Simulation summary

When a substrate-free HfO$_{2}$ film 6 cation layers thick, cut parallel to the (010) plane of the monoclinic P21/c crystal (with 2 NH3 taken up on each face per 26 Å² cell) is calculated with r²SCAN+rVV10 (remark: not checked against measurements), the change from the bulk in the spacing between cation layers 1 and 2 (counted from the surface, mean of both faces) is 0.0 %, the change from the bulk in the spacing between cation layers 2 and 3 (counted from the surface, mean of both faces) is 0.2 % and the change from the bulk in the spacing between cation layers 3 and 4 (counted from the surface, mean of both faces) is -0.1 %.
When the reaction Ni(EtCp)* + H* → Ni* + EtCpH* on Ni-terminated δ-Ni2Si(100) (axes b < a < c) (EtCpH: 1-ethylcyclopentadiene) is calculated with r²SCAN+rVV10//rev-vdW-DF2 (remark: this method puts whole depositions too far uphill), the reaction energy (each species adsorbed separately) is 0.30 eV.